DFT results

(100)-oriented MnFe2Ni3 surface (C2/m, no. 12), slab thickness = 11.1 Å by r²SCAN -> average nearest-neighbour interatomic distance 2.412 Å, slab thickness between the outermost nuclei 10.05 Å, shortest nearest-neighbor distance 2.300 Å
ordered PdNiGe0.5Si0.5 (P4mm, no. 99), point defect Fe_Ni, 1/8 substitution by GGA-PBEsol -> ΔE_sub 0.74 eV
ordered Ta0.125Nb0.875As0.125P0.875 (P2, no. 3), neutral point defect V_Nb (site 3 of 5), 32-atom supercell by r²SCAN -> density of states within about 0.4 eV of the Fermi energy 0.392 states/eV per atom
(100)-oriented V5Mo2 surface (C2/m, no. 12), slab thickness = 9.0 Å by vdW-DF2 -> work function 4.17 eV